When a Zn atom (bonded to 4 O; 2.72 Å from the defect) at an O vacancy holding one H (charge -1; as H on metal; the missing O was bonded to 1 In, 1 Ga and 2 Zn; nearest metals Ga at 1.2 Å, Ga at 1.7 Å, Ga at 2.8 Å, Zn at 3.0 Å and In at 3.3 Å) in melt-quenched amorphous InGaZnO4 (quench rate 3 K/ps) is calculated with HSE06 on r²SCAN geometries (remark: such values missed their lab check; a learned potential made the glass; it may ionize in a larger cell; metals trap two of the electrons, and in HSE06 such forms are almost never as stable as charge +1; the sign means little, as η is near 1), the zinc-67 quadrupolar coupling C_Q is 20.1 MHz.